Calculated properties

| Crystal | Case | Functional | Remark | Result |
|---|---|---|---|---|
| pristine Ru(0001) | Ru atom (bonded to 4 O, and to Ru of the surface) of intact adsorbed RuO4, surface coverage 0.99 nm⁻² | RPBE ΔSCF on r²SCAN+rVV10 geometries | its lab check passed, but had no case like this; partly dissociated, with a bond stretched by over 18%; at best metastable, as a reacted form is lower; less sure for a transition metal in a compound | ruthenium 3d5/2 electron binding energy below the Fermi level after calibration against a single experimental peak 281.19 eV; XPS chemical shift of Ru 3d5/2 from the substrate component 1.19 eV |
| bare RuAl(110) | surface Ru atom (bonded to H, 6 Al and 4 Ru; 0.1 Å above the adsorbate-free surface's top heavy atom; one of 2 alike) beside intact adsorbed SiMe3(NHSiMe3), coverage 1.00 per nm² | r²SCAN ΔSCF on r²SCAN+rVV10 geometries | its lab check passed, but had no case like this; its calibration, in a metal, may not carry over; at best metastable, as a reacted form is lower | ruthenium 3d5/2 electron binding energy below the Fermi level after calibration against a single experimental peak 278.61 eV |